First-principles data

Sr2ZrTiO6 (#123) by HSE06 (remark: doubtful: it includes the strain energy of another functional's geometry) => ΔH_f -3.3 eV/atom
Sm2CrMoO8 (I-4m2), +4.5% uniaxial strain along [001], other dimensions held by PBEsol => calculated E_gap 0.0 eV
VAu4 (C2/m), +3% biaxial strain in the (100) plane by HSE06 => calculated E_gap 0.0 eV
Na2GeN2 (#12) by r²SCAN => conduction-band effective mass 0.32 m_e